Calculated properties

A Sn atom (in C6H18N3Sn; bonded to 3 N, and to 3 Cu of the surface) of reacted Sn(NMe2)4 (split into C6H18N3Sn (on Cu) and C2H6N (on Cu)) on adsorbate-free Cu(111) (coverage 0.67 × 10¹⁴ cm⁻²) was studied in RPBE ΔSCF on r2SCAN+rVV10 geometries (remark: not checked against measurements; other products may be lower), where its core-level Sn 3d5/2 binding-energy shift (relative to Sn bonded to 4 N in gaseous Sn(NMe2)4, after adding the adsorbate-free surface's work function) equals -1.33 eV.